We ran LAK on r²SCAN geometries on an O atom (bonded to 4 Zn; 3.78 Å from the defect) at interstitial H (charge -1; as H on metal; nearest metals Zn at 1.7 Å, Zn at 1.7 Å, Zn at 1.8 Å, Zn at 2.8 Å and In at 3.2 Å) in amorphous indium zinc oxide with an atomic In:Zn ratio of 1:2 (remark: such values missed their lab check; a learned potential made the glass; it may ionize in a larger cell; usually not the lowest form at this charge) and found that its quadrupole coupling C_Q of ¹⁷O is -1.05 MHz.
We ran r²SCAN with semicore states on an O atom (bonded to 2 In and 1 Ga at 1.85 to 2.20 Å) in amorphous InGaZnO4 (cooled at 3 K/ps) (defect-free, quenched sample 4) (remark: such values missed their lab check; a learned potential made the glass) and found that its quadrupole coupling C_Q of ¹⁷O is 5.29 MHz.
When a polar o-phase (Pca21) ZrO2 (001) film with 4 layers of metal ions and vacuum on both sides (polar axis along c, clean surfaces, labeled by the as-cut polarization) is calculated with one-shot HSE06 on r²SCAN+rVV10 orbitals and geometries (remark: not checked against measurements; the film left that phase as it relaxed, and what it became depends on the search), the excess energy per surface area (mean of both faces, relative to the crystal) is 1.314 J/m² and the energy relative to the bulk monoclinic (P21/c) phase is 609.6 meV per cation.
When polar orthorhombic (Pca21) HfO2 with Ca on 3.12% of the cation sites and compensating vacancies on 1.56% of the O sites (stress-free, one quasi-random Hf31CaO63 cell) is calculated with PBEsol (remark: not checked against measurements), the lattice constant a is 5.232 Å, the lattice constant b is 5.021 Å and the lattice constant c is 5.061 Å.
We ran PBE0-D3(BJ)//ωB97X-D3(BJ) on gaseous [GaF3]2 (name: gallium trifluoride dimer) and found that its vertical ionization energy is 13.90 eV.
When a 5-layer stack of MoS2 in AbA BaB AcA CbC BcB stacking (sites lettered from the bottom, anions in capitals) is calculated with HSE06-D3(BJ) on r²SCAN+rVV10 geometries (remark: not checked against measurements), the electrostatic potential step (vacuum above minus below) is -103.9 mV and the out-of-plane 2D polarization (positive upward) is -0.920 pC/m.
We ran LAK ΔSCF on r²SCAN geometries on an O atom (bonded to 2 Si at 1.62 to 1.64 Å with an angle of 130°; 4.7 Å into the amorphous SiO2 from the electrode's outer plane) in a stack of W(110)/amorphous SiO2/W(110) with an excess of 1.8 O atoms nm⁻² (remark: atoms' shifts narrowly missed their lab check; one small model of the interface; the stack has a lower, rebuilt form; the shift's zero is unsure by a few tenths of an eV) and found that its core-level O 1s binding-energy shift (relative to the mean line 3 to 5.5 Å from the metal in the amorphous SiO2) is 0.08 eV.
When an O self-interstitial neighboring Zr substituting for Si in low quartz (SiO2) (charge state -1, C1 symmetry) is calculated with PBEsol at r²SCAN's lattice, the bond length O-Si (at the defect) is 1.787 Å.
When the 180° DW on (010) in o-Hf0.500Zr0.500O2 (Pca21) (tetragonal pattern flipped at the wall, polar layers unshifted, local structure as in the Pbca phase, one random solid-solution snapshot, N = 168 sites) is calculated with r²SCAN+rVV10, the lattice constant a (of a single domain) is 5.250 Å, the lattice constant b (of a single domain) is 5.040 Å and the lattice constant c (of a single domain) is 5.063 Å.
We ran r²SCAN+rVV10 on a single Sb adatom on Ru(0001) (unreacted with the surface) (remark: this method missed its lab check) and found that its binding energy against the free atom (positive if bound) is 4.71 eV.
We ran rev-vdW-DF2 on a parallel bilayer of SnSe2 in AbC BcA stacking (sites lettered from the bottom, anions in capitals) (remark: not checked against measurements; sensitive to the choice of valence shells) and found that its energy relative to AbC AbC stacking is 37.02 meV per unit cell and its interlayer spacing between the facing atomic planes is 3.120 Å.
We ran r²SCAN+rVV10 on SF6 adsorbed on chlorinated monoclinic HfO2(-111), with 2.3 terminal Cl and 6.9 bridging Cl per nm² (coverage 0.76 per nm², intact) and found that its shortest nonbonded distance from adsorbate F to surface Cl is 3.16 Å and its largest change in S-F bond length on adsorption is 0.007 Å.
When an O atom (bonded to 1 In, 1 Ga and 1 Zn; 3.44 Å from the defect) at an O vacancy holding one H (charge -1; as H on metal; the missing O was bonded to 1 In and 2 Ga; nearest metals Ga at 1.5 Å, In at 1.6 Å, Ga at 2.3 Å, Ga at 3.3 Å and Zn at 3.6 Å) in amorphous In-Ga-Zn-O (In:Ga:Zn = 1:4:1) is calculated with r2SCAN (remark: not checked against measurements; a learned potential made the glass; metals trap two of the electrons, and in HSE06 such forms are almost never as stable as charge +1; without the cell's charged background, about 0.2 eV higher per unit of positive charge; with the core hole its sign may differ), the initial-state O 1s binding-energy shift (relative to its element's mean in the defect-free film) is -0.26 eV and the initial-state O 1s binding-energy shift (relative to the same atom without the defect) is 0.05 eV.
When an In atom (bonded to 6 O; to 5 O without the defect; 3.93 Å from the defect) at an O vacancy holding one H (charge -1; as H on metal; the missing O was bonded to 1 In, 1 Ga and 1 Zn; nearest metals Zn at 1.8 Å, In at 1.8 Å, In at 2.8 Å, In at 2.9 Å and Ga at 3.1 Å) in amorphous In-Ga-Zn-O (In:Ga:Zn = 4:2:3) is calculated with LAK on r²SCAN geometries (remark: such values missed their lab check, which had only other elements; a learned potential made the glass; metals trap two of the electrons, and in HSE06 such forms are almost never as stable as charge +1), the quadrupole coupling C_Q of ¹¹⁵In is -131 MHz.
We ran rev-vdW-DF2//r²SCAN+rVV10 on the reaction [C4H9S]* + Ru(dmbd)(CO)3 → [C4H9S]Ru(dmbd)(CO)2* + CO (Ru(dmbd)(CO)3 = tricarbonyl(2,3-dimethylbutadiene)ruthenium) at a full inhibitor layer of butanethiol (bound by BuSH → C4H9S* + ½ H2; 5.6 per nm²), less one molecule per cell, on clean TiN(100) surface (A = 1.78 nm² per cell) (remark: not checked against measurements; a spectator ligand has slipped on or left its metal; the reference layer relaxed to a lower form) and found that its reaction energy (from the separated reactants to the adsorbed products) is 2.27 eV.
We ran binary-encounter-Bethe (BEB) theory on Hartree-Fock orbitals with an ωB97M-V threshold on gaseous Ni(OH) (name: hydroxonickel) (remark: not checked against measurements; Hartree-Fock's electronic state may differ from DFT's) and found that its total electron-impact ionization cross section at 70 eV is 4.95 Å², its total electron-impact ionization cross section at 100 eV is 5.01 Å², its total electron-impact ionization cross section at 200 eV is 4.40 Å², its total electron-impact ionization cross section at 500 eV is 2.93 Å² and its total electron-impact ionization cross section at 1000 eV is 1.90 Å².